First-principles data

## Lu6MgNi2 [Immm]
DFT (r2SCAN) results
energy relative to competing phases: 12 meV per atom
density of states at the Fermi level: 0.89 per eV per atom

## CaBeC [Pnma]
DFT (r2SCAN) results
energy relative to competing phases: 55 meV per atom

## HfZr2Ir3Sb3 [P3m1]
DFT (r2SCAN) results
energy relative to competing phases: 0 meV per atom

## FeV2SbO8 [Cmmm]
r2SCAN+U results
energy relative to competing phases: 4 meV per atom

## Mg2PtCuIn2 [C2]
DFT-PBE results
energy relative to competing phases: 16 meV per atom

## Mg4Mn2GeO8 [I4/mmm]
DFT (r2SCAN) results
energy relative to competing phases: 53 meV per atom

## PtGeI6 [R-3]
rev-vdW-DF2 results
energy relative to competing phases: 33 meV per atom

## Ti5B4S3 [P-6m2]
DFT-PBE results
energy relative to competing phases: 32 meV per atom
cohesion energy: 6.29 eV atom⁻¹
density of states at the Fermi level: 0.10 per eV per atom

## Be2MnO3 [Cmc21]
r2SCAN+U results
energy relative to competing phases: 42 meV per atom

## CdZn(OH)4 [P21]
r2SCAN+D4 results
energy relative to competing phases: 28 meV per atom

## LuYCl6 [R3]
r2SCAN0 results
energy relative to competing phases: 1 meV per atom

## Mg2HgF6 [C2/m]
hybrid DFT (HSE06) results
energy relative to competing phases: 18 meV per atom

## RbLiAl2Se4 [P31]
HSEsol results
energy relative to competing phases: 54 meV per atom

## Mg4Pd3Bi [P4/mmm]
DFT (r2SCAN) results
energy relative to competing phases: 68 meV per atom

## KLi6AsSe2 [P4/nmm]
DFT (r2SCAN) results
energy relative to competing phases: 32 meV per atom
cohesion energy: 2.97 eV atom⁻¹

## Ba3Cu2Cd4Ge6 [I4/mmm]
DFT (r2SCAN) results
energy relative to competing phases: 10 meV per atom
density of states at the Fermi level: 0.23 per eV per atom